{"compound": "TiSn2S3Se3", "space_group": "R3", "system": "+1% uniaxial strain along [11-20]", "method": "HSE06+D3", "volume [Å³/atom]": 24.2}
{"compound": "Ir2AlB", "space_group": "Cmcm", "system": "using the Ir2GaB cell parameters", "method": "r²SCAN", "mean distance to the nearest neighbour [Å]": 2.305, "mean distance from the Al site to its 13 nearest neighbours [Å]": 2.731}
{"compound": "RbLiHgTe2", "space_group": "I-4m2", "method": "AM05", "elastic Debye temperature [K]": 143.2}
{"compound": "V3MoC4", "space_group": "P4/mmm", "method": "N12", "density of states within about 0.4 eV of the Fermi level [states/eV per atom]": 0.606}
{"compound": "ScHfN", "space_group": "P-6m2", "method": "r²SCAN", "calculated band gap [eV]": 0.00}
{"compound": "HfGeSe4", "space_group": "I4_1/a", "method": "PBEsol", "density of states within about 0.4 eV of the Fermi level [states/eV per atom]": 0.282}
{"compound": "Nb2VPt", "space_group": "P4_2/mmc", "system": "spin-paired calculation", "method": "LDA", "density of states within about 0.4 eV of the Fermi level [states/eV per atom]": 1.179}
{"compound": "MgNi2O5", "space_group": "Cmcm", "system": "ferromagnetic", "method": "r²SCAN", "magnetic moment [μB/atom]": 0.41}